A surface Ru atom (bonded to 6 Al and 4 Ru, and to 2 C of the adsorbate; 0.2 Å above the adsorbate-free surface's top heavy atom; one of 2 alike) beside intact adsorbed phenol on clean RuAl(110) surface (adsorbate coverage of 1.00 per nm²) was studied in r2SCAN ΔSCF on r2SCAN+rVV10 geometries (remark: its lab check passed, but had no case like this; its calibration, in a metal, may not carry over), where its Ru 3d5/2 binding energy (referenced to the Fermi level, calibrated to one measured line) equals 278.88 eV. The band of the antisymmetric N-H stretch of NH2 bonded to Hf (2 modes per cell) at the reacting site before the step N-H* + N-Hf(NH2)3* → (N)2Hf(NH2)2* + NH3 (earlier: HfCl4 binds at N-H and loses Cl as HCl, then NH3 replaces the grafted group's Cl with NH2, releasing HCl (three times)) on AlN(10-10), with one NH2 on each top Al and one H on each top N (0.9 nm² cell) was studied in PBEsol (remark: another conformer than in r2SCAN+rVV10), where its intensity-weighted ⟨ν̃_harm⟩ equals 3502 cm^-1. the gas-phase ion-pair formation e⁻ + TiCl3(NMe2) → TiCl3⁻ + NMe2⁺ (rearranged) + e⁻ was studied in CCSD(T)//ωB97X-D3(BJ) (remark: not checked against measurements; some of this molecule's thresholds have a large triples correction), where its thermochemical onset at 0 K equals 7.20 eV. Within HSE06 on r2SCAN+rVV10 geometries, wurtzite Zn0.67Mg0.33O with 4.17% of the anions replaced by S (fully relaxed Zn32Mg16O46S2 supercell, one special quasi-random structure) (remark: this method missed its lab check) is found to have a theoretical bandgap (counting any defect levels) of 3.12 eV. A Ga atom (bonded to 5 O; 2.84 Å from the defect) at an O vacancy holding one H (charge +1; as H on metal; the missing O was bonded to 1 In, 1 Ga and 1 Zn; nearest metals Ga at 2.1 Å, Zn at 2.1 Å, In at 2.7 Å, Ga at 2.7 Å and Zn at 3.1 Å) in a-InGaZnO (In:Ga:Zn = 1:4:1) was studied in LAK on r2SCAN geometries (remark: such values missed their lab check; a learned potential made the glass; the sign means little, as η is near 1), where its ⁷¹Ga quadrupolar coupling constant C_Q equals -9.8 MHz. Cl on C's site in 4H-SiC (P63mc) (4H polytype, hexagonal (h) C site, neutral, 1 unpaired electron, 1e20 defects/cm³, 300 K, relaxation-time approximation) was studied in HSE06 (partly with r2SCAN force constants) + T-matrix and Boltzmann transport (remark: the same calculation in r2SCAN missed its lab check; leaves out scattering by the defect's spin or reorientation; from a small supercell, whose images affect the defect strongly), where its upper cutoff frequency for 50% of the cumulative phonon thermal conductivity equals 2.7 THz and its phonon mean free path at 50% cumulative thermal conductivity equals 1800 nm. Within HSE06 on r2SCAN geometries, bulk AlAs (F-43m) in which 3.12% of the arsenic sites are occupied by tellurium (impurity density 6.8×10²⁰ cm⁻³) (periodic neutral impurities, r2SCAN lattice of the undoped host, spin-orbit coupling neglected) (remark: not checked against measurements) is found to have an E_F − E_C (rigid-band approximation, undoped host at the same electron concentration) of 0.337 eV and a DOS at the Fermi level in the rigid-band approximation (undoped host, same electron density) of 3.5e+21 per eV per cm³. An ordered monolayer of the sulfonic acid C18H38O3S (R-SO3H → RSO3* + H*, R = octadecyl, H* on a surface anion) on pristine (110) surface of rutile TiO2 (coverage 2.61 molecules nm⁻², 1 per surface cell) was studied in BEEF-vdW on rev-vdW-DF2 geometries (remark: this kind of calculation missed its lab check; sensitive to the slab's thickness; such changes were mostly too negative), where its Φ_coated − Φ_uncoated (step in E_vac at zero band bending) equals -0.96 eV. Within r2SCAN on r2SCAN+rVV10 geometries, 2H-WSe2 (P63/mmc) with Re on 12.5% of the W sites (2.0×10²¹ cm⁻³) (bulk layered crystal, periodic array of neutral dopants, at the undoped r2SCAN+rVV10 lattice, site symmetry mm2, no spin-orbit coupling) (remark: not checked against measurements; another form is close in energy, and other methods may prefer it; its carriers are neither clearly free nor bound) is found to have an E_V(doped) − E_V(undoped) with the host cores aligned of -0.113 eV, a retained spectral weight at the valence band maximum (VBM) of 95 % and a Re character at the top of the valence band of 7.4 %. Within ωB97M-V//ωB97X-D3(BJ), gaseous ScH(iPr)2 (name: hydridodiisopropylscandium) is found to have a scandium 3d content of the orbital containing the added electron in the rearranged negative ion of 42 %, a scandium 4s content of the orbital containing the added electron in the rearranged negative ion of 29 %, a fraction of the rearranged anion's excess-electron orbital lying outside the occupied free-atom shells of 23 % and an RMS radius of the excess-electron orbital in the rearranged anion of 2.2 angstrom. SiH3(NMe2) adsorbed on hydroxylated monoclinic ZrO2(-111), with 2.3 terminal OH, 2.3 bridging OH and 2.3 H2O per nm² (molecular adsorption, coverage 0.75 nm⁻²) was studied in ωB97M-V//r2SCAN+rVV10 (remark: not checked against measurements), where its E_ads (negative for stable adsorption) equals -1.06 eV. A C atom (in C5HF6O2; bonded to 3 F and C; one of 2 alike) of reacted hexafluoroacetylacetone (enol) (split into C5HF6O2 (on Y) and H (on O)) on adsorbate-free Y2O3(111) in the bixbyite structure (adsorbate coverage of 0.52 per nm²) was studied in r2SCAN on r2SCAN+rVV10 geometries (remark: other products may be lower), where its ground-state Bader charge of C equals 1.81 e. the Ni(CH2CHCH2)2* → Ni(CH2CHCH2)(CH2CCH2)* + H* step on Si-terminated NiSi2(111) at a N(CH3)2 precoverage of 2.6 nm⁻² (1.15 nm² of surface per periodic cell) was studied in optB88-vdW//rev-vdW-DF2 (remark: the same calculation in rev-vdW-DF2 missed its lab check on clean surfaces' barriers; the barrier may be too low, as DFT didn't follow the whole path), where its activation energy from the adsorbed reactant equals 1.56 eV, its energy of the activated complex relative to the reactant in the gas phase equals -0.71 eV and its transition-state energy relative to that on the clean surface, both referenced to the gas phase equals 0.82 eV. Within HSE06, Be on C's site next to N on C's site in C (Fd-3m) (in its lowest form at each charge) is found to have a thermodynamic transition level ε(+1/0) relative to the valence band maximum at a hydrostatic volumetric strain of -1.5% of 0.154 eV, a thermodynamic transition level ε(+1/0) relative to the valence band maximum at a hydrostatic volumetric strain of +1.5% of 0.182 eV, a thermodynamic transition level (+1/0) relative to the valence band maximum, uniaxial stress along [110] giving -1% strain, energetically preferred orientation of 0.084 eV and a thermodynamic transition level (+1/0) relative to the valence band maximum, uniaxial stress along [110] giving +1% strain, energetically preferred orientation of 0.107 eV. Within r²SCAN, an O atom (bonded to 3 In and 1 Zn; 3.09 Å from the defect) at an O vacancy with one H 2.9 Å away (charge -1; as H on metal; the missing O was bonded to 2 In, 1 Ga and 1 Zn; the metals nearest to the vacant site are Ga at 1.4 Å, In at 2.0 Å, In at 2.2 Å, Zn at 2.4 Å and Ga at 3.2 Å) in a-InGaZnO (In:Ga:Zn = 3:1:1) (remark: such values missed their lab check; a learned potential made the glass; the structure isn't a minimum in HSE06; it may ionize in a larger cell; metals trap two of the electrons, and in HSE06 such forms are almost never as stable as charge +1) is found to have an oxygen-17 quadrupolar coupling C_Q of -2.33 MHz and a quadrupolar asymmetry of 0.66. Within RPBE on r2SCAN geometries, Fe migration by the vacancy mechanism in Ta2AlC (P63/mmc) (on Al's site, paired with a vacancy of Al) (remark: the same calculation in r2SCAN missed its lab check) is found to have an activation energy for diffusion with a frozen-in vacancy concentration of 0.89 eV.